Calculated properties

Sr-W co-doped Pbcn HfO$_{2}$ (6.25 cat.% Sr, 6.25 cat.% W), 0 GPa, Hf$_{28}$Sr$_{2}$W$_{2}$O$_{64}$ quasirandom supercell, single configuration by HSE06 on r2SCAN+rVV10 geometries (remark: not checked against measurements) => highest filled level relative to the polar Pca21 phase's (aligned at the anions) -0.22 eV, lowest empty level relative to the polar Pca21 phase's (aligned at the anions) 0.23 eV